Calculated properties

Within DFT-r2SCAN, Fe_Ga at the Ga core of the 90° Shockley partial dislocation in gallium arsenide (GaAs) (F-43m, #216) (Burgers vector 1/6⟨112⟩, line along ⟨110⟩, glide plane (111), core structure: glide set, with the double-period reconstruction, one defect per 16.0 Å of line) (remark: this method missed its lab check in Si; includes the potential of a charged line, which depends on the cell) is found to have a binding energy to the dislocation (positive = attractive) at a Fermi level 0.21 eV above the VBM of 0.52 eV and a binding energy to the dislocation (positive = attractive) at a Fermi level 0.82 eV above the VBM of 0.09 eV.
Within B2GP-PLYP-D3(BJ)//ωB97X-D3(BJ), the gas-phase dissociation AlMe2(OiPr) → AlMe2 + OiPr (remark: not checked against measurements) is found to have a bond cleavage energy at 0 K of 5.11 eV.
a free-standing (100) film of 6 cation layers cut from antipolar orthorhombic (Pbca) ZrO2 (indexed on a 10.1 × 5.3 × 5.1 Å cell, with 2 × (O replaced by 2 F) on each face per 27 Å² cell) was studied in HSE06 on r²SCAN+rVV10 geometries (remark: not checked against measurements), where its surface energy γ (mean of both faces, relative to the crystal and free HF and H2O at 0 K) equals -1.04 J m-2, its E_form referenced to monoclinic P21/c bulk and free molecular HF and H2O at 0 K equals -233.4 meV per cation, its bulk energy of the parent phase with respect to monoclinic P21/c bulk equals 55.1 meV per cation, its substitution energy per O replaced with 2 F, relative to the clean slab, with HF as reactant and H2O as by-product (negative if exothermic) equals -2.328 eV, its absolute vacuum-level difference between the two surfaces equals 0.00 eV and its IE shift vs. bare film (from bulk Ev, avg. of both faces) equals 0.33 eV.
A substitutional Cl impurity at the Sb site (Cl_{Sb}) in gallium antimonide (GaSb) was studied in DFT-HSE06 (remark: an unsure finite-size correction; spin-orbit coupling matters here, and is left out), where its E(2+/0) - E_VBM equals 0.50 eV and its E_CBM - E(2+/0) equals 0.38 eV.
Within harmonic transition-state theory on r²SCAN+rVV10//rev-vdW-DF2, HI* → H* + I* on O-precovered Mo(110) (10.7 O/nm²) (surface cell area 1.12 nm²) (remark: the same calculation in rev-vdW-DF2 missed its lab check on clean surfaces' barriers; the layer rearranges into a lower form than its reference; the layer has a lower arrangement that the search missed; the saddle is mainly another motion than the bond's breaking) is found to have a log10(k_rev/s⁻¹) at 300 °C, per site at unit coverages of -5.3.
Within LAK on r²SCAN geometries, SiC (polytype 3C, space group F-43m, dopant Sb, Si-site dopant occupancy 6.25%, concentration 3.0×10²¹ cm⁻³) (periodic dopants in charge state q = 0, undoped lattice parameters from r2SCAN, w/o SOC) (remark: the same calculation in HSE06 missed its lab check) is found to have a calculated doping-induced band gap change between the host-like band edges of -0.124 eV.
a Si vacancy with added H near the interface of SiO2 on the polar faces of 4H-SiC (3.2 Å into the 4H-SiC from interface 1, the Si face, (0001), of 4H-SiC against SiO2) was studied in DFT-r2SCAN (remark: one site in one model; the defect moves or rebonds away from this site; not checked against measurements), where its H binding energy at fixed charge state q = +2 (free-atom reference, positive = bound) equals 2.32 eV, its H binding energy at fixed charge state q = +1 (free-atom reference, positive = bound) equals 3.41 eV and its binding energy of H relative to the gas-phase atom (Fermi energy at the valence-band maximum of 4H-SiC, positive if favourable) equals 2.62 eV.
An O atom (neighbours Ga at 1.95 Å (which has 4 O), Zn at 1.98 Å (4 O), Ga at 2.06 Å (5 O), Zn at 2.11 Å (4 O); H at 2.26 Å; 2.26 Å from the defect) at interstitial H (charge 0; as H on metal; nearest metals Zn at 1.8 Å, Ga at 2.1 Å, Ga at 2.4 Å, Ga at 2.6 Å and Ga at 3.3 Å) in melt-quenched amorphous InGaZnO4 (quench rate 3 K/ps) was studied in DFT-r2SCAN (remark: a learned potential made the glass; the structure isn't a minimum in HSE06; this form is never the stable one in HSE06), where its isotropic hyperfine interaction constant of the ¹⁷O nucleus equals -47.0 MHz, its smallest-magnitude ¹⁷O A-tensor principal component equals -22.0 MHz, its intermediate-magnitude principal component of the oxygen-17 hyperfine interaction equals -22.0 MHz and its principal ¹⁷O HFCC (largest in magnitude) equals -97.0 MHz.
a lone Ru adatom on the Zr-alloyed Ta(110) surface, with Zr in 25% of top-layer sites was studied in RPBE (remark: not checked against measurements; the added element's arrangement is assumed), where its ΔE_hop, easy direction equals 1.278 eV.
pseudomorphic niobium on silver (100) (2 atomic layers) was studied in r²SCAN+rVV10, where its work function equals 4.64 eV, its nearest-neighbor distance from the first layer to substrate Ag equals 2.97 Å, its net atomic charge from Bader analysis, per first-layer atom equals 0.43 e, its abs(μ_spin) per atom (Hirshfeld, top layer) equals 0.00 μB and its top-layer d-band centroid relative to the Fermi energy equals 0.79 eV.
Within HISS, N on O's site in amorphous In-Ga-Zn oxide (In:Ga:Zn = 4:1:1) (at an O site originally bonded to Ga at 2.07 Å, In at 2.18 Å, In at 2.19 Å, In at 2.20 Å) (remark: a learned potential made the glass; not checked against measurements, and a related check on crystals missed; a single hole may be bound too weakly; one site in one model) is found to have an effective U parameter (correlation energy) of 0.34 eV.
Within ωB97M-V//r²SCAN+rVV10, the reaction O-H* + HfCp(NMe2)3 → O-Hf(C5H5)(NMe2)2* + HNMe2 (HfCp(NMe2)3 = (cyclopentadienyl)tris(dimethylamido)hafnium) at a full inhibitor layer of trichloro(propyl)silane (bound by Si(nPr)Cl3 + H* → SiC3H7Cl2* + HCl; 2.5 per nm²) on amorphous HfO2 with 6.7 OH per nm² (1.19 nm² cell) (remark: not checked against measurements; one patch of a glass that a learned potential made) is found to have a reaction energy from the separated reactants to the separated products of 1.12 eV.
Within DFT-r2SCAN, the Si_Cu + H_i defect complex in copper (Cu) (Fm-3m, #225) (3.99 Å pair in a 108-site cell, 1 host atom common to both first shells, H–Cu coordination number 6) is found to have a shortest H-Cu interatomic distance of 1.82 Å.
GaAs (F-43m) with Bi replacing 3.12% of the As atoms (6.9×10²⁰ cm⁻³) (periodic dopants in charge state q = 0, undoped lattice parameters from r2SCAN, w/o SOC) was studied in HSE06 on r²SCAN geometries (remark: not checked against measurements), where its relative conduction band velocity at EF assuming one electron per dopant (doped over undoped, with the dopant-array band-folding correction) equals 1.01, its conduction-band unfolding weight at the nominal Fermi energy for one electron per impurity equals 97 %, its Bi character of the conduction band at the Fermi level corresponding to one electron per dopant equals 0.8 % and its fraction of the conduction band on the replaced host atom prior to doping, at the filling level for one electron per dopant equals 1.3 %.
Within transition-state theory on optB88-vdW//r²SCAN+rVV10, the reaction C3H9OSi* + H2O → C3H10OSi + OH* at a full inhibitor layer of (dimethylamino)trimethylsilane (bound by SiMe3(NMe2) + H* → SiC3H9* + C2H7N; 2.7 per nm²) on non-crystalline Al2O3 with 7.2 surface OH groups per square nanometer (10 Pa gas pressure, 1.11 nm² cell) (remark: r2SCAN+rVV10 missed its lab check on layers' densities and losses; a higher saddle may lie on the way; one patch of a glass that a learned potential made; other bonds change too; the slab has a lower form) is found to have a log10 of the net rate per site in s⁻¹ at 150 °C, ignoring competing reactions of -5.2, a log10 of the net rate per site in s⁻¹ at 250 °C, ignoring competing reactions of -4.1, a log10 of the net rate per site in s⁻¹ at 350 °C, ignoring competing reactions of -3.4 and a log10 of the net rate per site in s⁻¹ at 450 °C, ignoring competing reactions of -2.8.
(cyclopentadienyl)trimethoxohafnium adsorbed on Si(100)-(2×1), with one H on each dimer atom (1.18 nm² cell, gas at 10 Pa) was studied in transition-state theory on rev-vdW-DF2//r²SCAN+rVV10 (remark: not checked against measurements), where its log10(θ) at adsorption-desorption equilibrium for the intact molecule, 250 °C, reactions ignored equals -11.2.
Within ωB97M-V//ωB97X-D3(BJ), the gas-phase dissociation AcOnBu⁺ (rearranged) → CH3CH2CH2CHOC(O)CH3 + H⁺ (parent molecule: butyl acetate) (remark: not checked against measurements) is found to have a dissociation energy (T = 0 K) of 8.69 eV.
polar orthorhombic (Pca21) Hf0.5Zr0.5O2 with Sr on 3.12% of the cation sites and compensating vacancies on 1.56% of the O sites (film orientation (001), biaxial strain -3%, alloy model: one Zr16Hf15SrO63 SQS, domain state: single, tensor axes: 1 = long axis, 3 = P direction from the fluorite reference) was studied in DFT (LDA) (remark: not checked against measurements), where its elastic modulus C44 equals 91 GPa, its elastic modulus C55 equals 100 GPa and its elastic modulus C66 equals 142 GPa.
B-substituted wurtzite AlN (8.33% cation-site substitution) (stress-free, Al44B4N48 SQS supercell, one configuration) was studied in DFT (LDA), where its low-frequency dielectric constant for E ⊥ c, clamped cell equals 8.36 and its static dielectric constant along c at fixed strain equals 9.89.
Within DFT-r2SCAN, an O atom (bonded to 3 Ga; 2.53 Å from the defect) at an O vacancy holding one H (charge -1; as H on metal; the missing O was bonded to 3 Ga; nearest metals Ga at 1.8 Å, Ga at 1.9 Å, Ga at 2.4 Å, Ga at 3.3 Å and Ga at 3.6 Å) in Ga2O3 with an amorphous structure (remark: such values missed their lab check; a learned potential made the glass; metals trap two of the electrons, and in HSE06 such forms are almost never as stable as charge +1) is found to have a ¹⁷O NMR quadrupolar coupling parameter C_Q of 6.58 MHz and a ηQ of 0.25.
An O vacancy holding one H (charge 0; with one electron trapped on metals) in amorphous In-Ga-Zn oxide (In:Ga:Zn = 2:1:3) was studied in LAK on r²SCAN geometries (remark: not checked against measurements; a learned potential made the glass; such forms are almost never the stable ones; most sites may ionize in a larger cell), where its total In, Ga and H hyperfine broadening of the ESR signal (1σ), average of 6 sites equals 260.0 mT, its square root of the second central moment of the full In, Ga and H EPR hyperfine pattern, minimum over 6 sites equals 67.2 mT, its rms width of the whole ESR spectrum from In, Ga and H hyperfine splittings (largest of 6 sites) equals 550.8 mT and its 1σ dispersion across 6 sites of the root-mean-square width of the complete electron paramagnetic resonance spectrum from In, Ga and H hyperfine couplings equals 166.0 mT.
Within DFT-HSE06, oxygen vacancy in amorphous In–Ga–Zn–O (In:Ga:Zn = 1:3:2) (averaged over 4 sites with 2 Ga and 1 Zn around the O site) (remark: a learned potential made the glass; not checked against measurements) is found to have a minimum single-hop barrier for vacancy migration, q = +2 of 0.48 eV.
Within RPBE//rev-vdW-DF2, SiH2Br on Si-terminated NbSi2(10-12) (remark: the same calculation in rev-vdW-DF2 missed its lab check; some starts fell apart, so it may be short-lived) is found to have a formation energy taking SiH4(g), HBr(g) and H2(g) as reference states of -1.06 eV.
Within rev-vdW-DF2 on r²SCAN+rVV10 geometries, one In atom on free-standing monolayer 1H-MoSe2 with one Mo vacancy (remark: the same calculation in r2SCAN+rVV10 missed its lab check) is found to have a binding strength at the deepest site, measured from the isolated atom (positive if bound) of 3.89 eV and a ΔE at the most stable site, relative to an adatom on the defect-free sheet of -2.83 eV.
Within HSE06 (partly with r²SCAN force constants) + T-matrix and Boltzmann transport, a substitutional Be impurity at the Ga site (Be_{Ga}) in gallium nitride (GaN) (charge state -1, free-carrier scattering neglected, directionally averaged) (remark: the same calculation in r2SCAN missed its lab check on dopants that give free carriers; the defect's scattering is probably a little low) is found to have a lattice thermal conductivity (LTC) with 1 × 10^17 defects/cm^3 at T = 300 K of 238 W/mK, a phonon heat conductivity for 1 × 10¹⁸ defects per cubic centimetre at 300 K of 237 W/mK, a 300 K lattice thermal conductivity at a defect density of 1E19 cm-3 of 223 W/mK, a lattice heat conductivity for 1 × 10²⁰ defects per cubic centimetre at 300 K of 162 W/mK and a lattice part of the thermal conductivity at 300 K with 1 × 10²¹ defects per cm³ of 73.5 W/mK.
Within RPBE//rev-vdW-DF2, the dissociation of adsorbed CHNH into adsorbed CNH and H on the N/Ti-terminated TiN(100) surface is found to have an Ea from the adsorbed reactant of 1.62 eV.
Within transition-state theory on ωB97M-V//r²SCAN+rVV10, HfCl4 adsorbed on a full inhibitor layer of benzotriazole (bound by benzotriazole + NH2* → C6H4N3* + NH3; 3.4 per nm²), less one molecule per cell, on amorphous Si3N4 with 4.3 NH2 and 4.3 NH per nm² (1.16 nm² cell) (remark: not checked against measurements; one patch of a glass that a learned potential made; the slab has a lower form; with estimated vibrations) is found to have a kB T² d ln k_des/dT for molecular desorption at 250 °C of 1.58 eV, a decadic logarithm of the molecular desorption rate constant in s⁻¹ at 150 °C of 0.0, a decadic logarithm of the molecular desorption rate constant in s⁻¹ at 250 °C of 3.6 and a decadic logarithm of the molecular desorption rate constant in s⁻¹ at 350 °C of 6.0.
Within rev-vdW-DF2, the reaction Al(iPr-amd)(C2H5)* → Al(iPr-amd)* + C2H5* on Al-terminated θ-CuAl2(001) (iPr-amd: N,N'-diisopropylacetamidinate) (remark: this method puts whole depositions too far uphill) is found to have a ΔE of reaction with adsorbates at infinite separation of 0.26 eV.
Within r²SCAN with a full core hole, an O atom (neighbours Ga at 1.83 Å (which has 3 O), Zn at 2.04 Å (4 O), Zn at 2.12 Å (4 O), Zn at 2.21 Å (3 O); 2.49 Å from the defect) at an O vacancy (charge 0; the missing O was bonded to 1 Ga and 3 Zn; nearest metals Zn at 1.4 Å, Zn at 1.6 Å, Zn at 2.0 Å, Ga at 2.5 Å and Zn at 2.9 Å) in amorphous oxide with a metal composition of In:Ga:Zn = 1:3:6 (1 eV broadening, energies calibrated against the measured ZnO peak) (remark: not checked against measurements; a learned potential made the glass) is found to have a X-ray absorption cross-section σ at O K-edge peak 1 of 4 of 1.10 Mb, an O K-edge XANES peak height (absolute cross section, 2nd of 4 peaks) of 0.70 Mb, an O K-edge XANES intensity at the top of peak 3 of 4 (as a cross section) of 0.66 Mb and a σ_peak (O K-edge, peak 4 of 4) of 0.44 Mb.
the gas-phase dissociative electron attachment e⁻ + WOBr → WO⁻ + Br was studied in B2GP-PLYP-D3(BJ)//ωB97X-D3(BJ) (remark: not checked against measurements), where its 0 K thermochemical limit for the reaction equals 3.04 eV.
Mo(N(CH3)2)N adsorbed on Mo/N-terminated β-Mo2N(001) was studied in rev-vdW-DF2 (remark: this method missed its lab check), where its formation energy (reference phases: Mo(s), CH4(g), NH3(g), H2(g)) equals 1.37 eV.
Within harmonic transition-state theory on rev-vdW-DF2, SiClI2* → SiClI* + I* on the Si-terminated Mo3Si(110) surface (remark: this method missed its lab check on barriers) is found to have a log10 kf(200 °C) in s⁻¹ of 10.7, a log10 kf(300 °C) in s⁻¹ of 11.0, a log10 kf(400 °C) in s⁻¹ of 11.3 and a log10(k_rev/s⁻¹) at 300 °C, per site at unit coverages of 11.5.